Computed values

Calculations on FeGeF<sub>8</sub> [Pmn2<sub>1</sub>] with r2SCAN+U+rVV10 yield a net spin moment of 0.0 μB per atom.
With r2SCAN+rVV10, we obtain for RhBS2 [I-42d] a net spin moment of 0.0 μB per atom.
Calculations on Nb3Sb2Te5 [I-43m] with r2SCAN+rVV10 yield a net spin moment of 0.0 μB per atom.
With r2SCAN, we obtain for Re<sub>4</sub>ZrSi<sub>2</sub> [Cmmm] a net spin moment of 0.0 μB per atom.
Calculations on Ag<sub>8</sub>Mg<sub>4</sub>Gd<sub>3</sub> [Fm-3m] with r2SCAN yield a net spin moment of 0.5 μB per atom.
With PBE, we obtain for MnSi<sub>2</sub>P<sub>4</sub> [Cm] a net spin moment of 0.1 μB per atom.
With PBE, we obtain for cubic BaF<sub>2</sub> [Fm-3m] a net spin moment of 0.0 μB per atom.
With r2SCAN+U, we obtain for Mn<sub>2</sub>CO<sub>6</sub>S [R3] a net spin moment of 0.0 μB per atom.
With r2SCAN+rVV10, we obtain for BaCu2S2 [C2/m] a net spin moment of 0.0 μB per atom.
Calculations on TiN<sub>2</sub> [I4/mcm] with r2SCAN yield a net spin moment of 0.0 μB per atom.
Calculations on ZrCuNaS<sub>3</sub> [Pnma] with r2SCAN yield a net spin moment of 0.0 μB per atom.
With r2SCAN, we obtain for CrTlS<sub>2</sub> [R-3m] a net spin moment of 0.8 μB per atom. Experiment gives CrTlS2 (phase not stated) a saturation moment per atom of 0.497 μB (powder, 3 K).
With r2SCAN, we obtain for YCoTe [F-43m] a net spin moment of 0.0 μB per atom.
With r2SCAN, we obtain for LiOs2P2 [I4/mmm] a net spin moment of 0.0 μB per atom.
Calculations on RbCsSe [I4/m] with r2SCAN+rVV10 yield a net spin moment of 0.0 μB per atom.
With r2SCAN, we obtain for C<sub>3</sub>N [R-3m] a net spin moment of 0.0 μB per atom.
Calculations on PdCs<sub>2</sub>Br<sub>4</sub> [I4/mmm] with r2SCAN yield a net spin moment of 0.0 μB per atom.
With r2SCAN, we obtain for OsPbO<sub>3</sub> [Fd-3m] a net spin moment of 0.0 μB per atom.
With r2SCAN, we obtain for FeLa<sub>3</sub>Sb<sub>6</sub> [C2/m] a net spin moment of 0.0 μB per atom.
Calculations on Mo<sub>3</sub>Li<sub>2</sub>Te<sub>7</sub>I<sub>6</sub> [P3] with r2SCAN+D4 yield a net spin moment of 0.0 μB per atom.
With r2SCAN+U, we obtain for FeCsF<sub>5</sub> [P4/m] a net spin moment of 0.0 μB per atom.
With r2SCAN, we obtain for Ga<sub>3</sub>Zn<sub>3</sub>V [R-3m] a net spin moment of 0.0 μB per atom.
Calculations on Cs2Pt3Te2O12 [C2/m] with r2SCAN yield a net spin moment of 0.0 μB per atom.
With r2SCAN+rVV10, we obtain for Ag2FeSiS4 [Pc] a net spin moment of 0.0 μB per atom.